Calculated properties

Q: What does PBEsol on HSE06 geometries give for Si on B's site next to a vacancy of N in BN (F-43m) (charge 0, spin 1, about C3v symmetry, nucleus: N with 4 B at 1.54 to 1.57 Å, 2.8 Å from the atom with the most spin, mean of 6 alike) (remark: the sign means little, as η is near 1)?
A: The e²Qq/h (¹⁴N) is 0.20 MHz.

Q: What does r2SCAN on HSE06 geometries give for Sc on Al's site next to a vacancy of Al in wurtzite AlN (P63mc) (charge -2, spin 1/2, about C1 symmetry, nucleus: N with 4 Al at 1.88 to 1.90 Å, 2.89 Å from the atom with the most spin)?
A: The e²Qq/h (¹⁴N) is 0.05 MHz and the Voronoi spin population of the atom is 0.034 electrons.

Task: estimate the r2SCAN on HSE06 geometries result for an interstitial Rh atom in wurtzite GaN (P6$_{3}$mc, no. 186) (charge +1, spin 1, about C3v symmetry, nucleus: N with 4 Ga at 1.94 to 2.05 Å and 1 Rh at 2.42 Å, 2.42 Å from the atom with the most spin, mean of 3 alike).
Answer: e²Qq/h (¹⁴N) -0.57 MHz and Voronoi spin population of the atom 0.095 electrons